Computed values

1. gaseous [LiI]2, name: lithium iodide dimer: binary-encounter-Bethe (BEB) theory on G0W0 levels//ωB97X-D3(BJ) (remark: not checked against measurements) electron-impact ionization rate coefficient (Maxwellian electrons, kT = 2 eV) 1.2e-15 m³/s, electron-impact ionization rate coefficient (Maxwellian electrons, kT = 3 eV) 7.8e-15 m³/s, electron-impact ionization rate coefficient (Maxwellian electrons, kT = 5 eV) 4e-14 m³/s, electron-impact ionization rate coefficient (Maxwellian electrons, kT = 10 eV) 1.6e-13 m³/s
2. bare, unpassivated (0001) surface of the α polymorph of Al2O3, Cl atom (bonded to In, and to Al of the surface; one of 3 alike) of intact adsorbed InCl3, surface coverage 0.73 nm⁻²: PBEsol ΔSCF on r2SCAN+rVV10 geometries (remark: its lab check passed, but had no case like this) core-level Cl 2p3/2 binding energy (from the vacuum level of the adsorbate-free surface, calibrated to one measured line) 205.20 eV
3. TS of the protolysis ReF6(g) + HCl(g) → ReClF5(g) + HF(g), doublet reaction channel: ωB97X-D3(BJ) Re-F distance (breaking bond) 2.03 Å, Re-F Mayer bond order (breaking bond) 0.63, H-Cl distance (breaking bond) 1.42 Å, H-Cl Mayer bond order (breaking bond) 0.67, Re-Cl distance (forming bond) 2.58 Å, Re-Cl Mayer bond order (forming bond) 0.60
4. aqueous cleavage of the Ge-O bond of Ge(GeH3)(OH)2-OGeH3 (a cluster model of germanium's native oxide) by HF with H3O⁺, 1 M pre-complexed etchant, +3 explicit H2O, associative route: LC-ωPBE-D3(BJ)/SMD//B3LYP-D4 (remark: this method missed its lab check) Gibbs energy barrier at 25 °C (largest rise from the reactants or any minimum reached first) 28.4 kJ/mol, log10 of the Eyring rate per bond in s⁻¹ (25 °C, 1 mol/L of preassociated etchant) 7.8
5. isolated slab with 6 metal-atom layers built from bulk ferroelectric Pca21 ZrO2 in the (010) orientation, c is the polar axis, 2×1 cell, bare, 1 Al substituting Zr plus 1 interstitial H atom(s) per 54 Å² cell, in the outermost cation layer: PBEsol on r2SCAN+rVV10 geometries (remark: the same calculation in r2SCAN+rVV10 missed its lab check) segregation energy from the film's middle (negative if favorable) -1.070 eV per Al
6. bcc-W Σ19 (116)[1-10] symmetric tilt grain boundary containing N, areal solute density 1.62 atoms/nm²: PBEsol (remark: the same calculation in r2SCAN missed its lab check) segregation energy from its most stable site in bulk W (negative if bound) (most stable site) -2.69 eV
7. pseudomorphic Mg on clean cubic TaN(100): RPBE (remark: the same calculation in r2SCAN+rVV10 missed its lab check on wetting; depends on the slab's thickness, as the crystal is unstable; includes a change of the substrate itself; a soft, vacancy-free slab, unlike the real crystal) energy per atom to add monolayer 1 from the unstrained bulk metal (negative if it wets) -0.25 eV, energy per atom to add monolayer 2 from the unstrained bulk metal 0.22 eV, change in surface energy from the first monolayer, against the bulk metal -0.42 J/m², binding energy per atom of the first monolayer against free atoms (positive if bound) 1.59 eV
8. HZO (HfZrO4) [Pc, no. 7], C_O-C_O associate, polar orthorhombic phase, Hf and Zr in alternate (001) planes, charge +1, spin 1/2, on the O site with 2 Hf and 2 Zr at a mean 2.19 Å and the O site with 2 Hf and 2 Zr at a mean 2.19 Å, about C1 symmetry, nucleus: Hf with 7 O at 2.05 to 2.26 Å, 4.72 Å from the atom with the most spin: DD-PBE0 on HSE06 geometries (remark: this charge is never the stable one) net spin on the atom (in its Voronoi cell) 0.004 electrons